Simulation summary

compound, symmetry, case, functional, formation energy [eV/atom]
Zr2Ti2IrCu, Pmm2, 2/2 SL, r²SCAN, -0.37